Calculated properties

Formula; System; Functional; Remark; Result
t-Hf0.5Zr0.5O2:Al (P42/nmc) with 6.25% Al on the cation sublattice and 1.56% charge-compensating V_O on the O sublattice; clamped to the polar phase's (111) plane at +1% biaxial strain, in its own lowest orientation, one quasi-random Hf15Zr15Al2O63 cell; r2SCAN+rVV10; the tetragonal cell is distorted, and is tetragonal only on average; "volume/cation 33.25 Å^3; average biaxial film stress σf (compressive negative) 0.6 GPa"
t-Hf0.5Zr0.5O2:Be (P42/nmc) with 3.12% Be on the cation sublattice and 1.56% charge-compensating V_O on the O sublattice; clamped to the polar phase's (111) plane at -2% biaxial strain, in its own lowest orientation, one quasi-random Zr16Hf15BeO63 cell; r2SCAN+rVV10; the tetragonal cell is distorted, and is tetragonal only on average; "volume/cation 33.35 Å^3; average biaxial film stress σf (compressive negative) -1.2 GPa"
t-HfO2:Ba (P42/nmc) with 3.12% Ba on the cation sublattice and 1.56% charge-compensating V_O on the O sublattice; clamped to the polar phase's (111) plane at +2% biaxial strain, in its own lowest orientation, one quasi-random Hf31BaO63 cell; r2SCAN+rVV10; the tetragonal cell is distorted, and is tetragonal only on average; "volume/cation 33.80 Å^3; average biaxial film stress σf (compressive negative) 5.0 GPa"
antipolar orthorhombic (Pbca) ZrO2 with Y on 6.25% of the cation sites and compensating vacancies on 1.56% of the O sites, with the dopants filling adjacent cation planes in turn, normal to the polar phase's c axis; stress-free, Zr30Y2O63 cell; r2SCAN+rVV10; -; volume/cation 33.99 Å^3